the gas-phase dissociation AlH2F → AlH2 + F; r2SCAN-D4//ωB97X-D3(BJ) (remark: not checked against measurements); BDE at 0 K 6.65 eV
N at the Σ5 (210)[001] symmetric tilt grain boundary in bcc W, one solute atom per 0.90 nm²; r2SCAN meta-GGA (remark: not checked against measurements); interstitial-solute surface segregation energy, bulk W reference, as-cleaved solute position (negative for favorable segregation) -3.83 eV
rhombohedral yttrium oxyfluoride, tungsten on the yttrium site (WY); r2SCAN meta-GGA; QTAIM charge of the W atom with the defect in the -4 charge state 0.22 e
amorphous InGaZnO4 (cooled at 3 K/ps), O atom (bonded to 2 Ga and 1 Zn; 3.58 Å from the defect) at interstitial H (charge -1; as a hydroxyl; nearest metals Zn at 2.3 Å, Ga at 2.3 Å, In at 2.5 Å, Ga at 2.8 Å and In at 2.8 Å); r2SCAN meta-GGA (remark: not checked against measurements; a learned potential made the glass; it may ionize in a larger cell; metals trap two of the electrons, and in HSE06 such forms are almost never as stable as charge +1; without the cell's charged background, about 0.2 eV higher per unit of positive charge; with the core hole its sign may differ); ΔEB(O 1s, initial state) with respect to the pristine-film O average 0.10 eV; initial-state ΔBE(O 1s) vs. the same atom without the defect -0.07 eV